First-principles data

At the r²SCAN level, substitutional As on the Al site (As_Al) (site 3 of 3) in Al2Ti (Cmmm, #65) (substitution level 1/24) shows a unit-cell edge length a of 3.905 Å, a lattice parameter b of 12.15 Å, a unit-cell parameter c of 3.966 Å, a mean dopant–neighbour distance over the 12 closest atoms of 2.835 Å and a relative change in volume per atom of -0.079 %.
At the GGA-PBEsol level, Ta2MoCrN4 (P-6m2) shows a lowest optical phonon frequency at Γ (imaginary shown as negative) of 95.64 cm^-1.
According to r2SCAN+rVV10, substitutional Zn on the Ni site (Zn_Ni) (site 1 of 3) in Ni2MgO4 (C2/m, #12) (substitution level 1/8) has a spin polarisation near the Fermi level of 93.93 %, a total spin magnetic moment of the cell of 6 μB and a largest local spin magnetic moment μ_spin of 0.890 μB.
At the r2SCAN-L level, a neutral C interstitial defect (C_i) in AlNi2Mg (Fm-3m, #225) (32-atom simulation cell, with respect to the elemental phases) (remark: doubtful: it includes the strain energy of another functional's geometry) shows an E_f of 2.17 eV.
At the HSE level, substitutional Ta on the Bi site (Ta_Bi) in R-phase BFO (substitution level 1/8) shows a substitution energy of -3.00 eV.
At the HSE level, W5NbCN5 (Pm, #6) shows a heat of formation of -0.29 eV/atom.
According to GGA-PBEsol, a neutral vacant Ag site (Va_Ag) (site 3 of 5) in GaZn3Ag12 (P4/mmm, #123) (32-atom simulation cell, with respect to the elemental phases) has an E_f of 0.77 eV.
According to HISS, the (11-20) surface of Ag3Pt (R-3m, #166) (5.6 Å slab) (remark: doubtful: it includes the strain energy of another functional's geometry) has a surface energy per unit area of 1.24 J m⁻².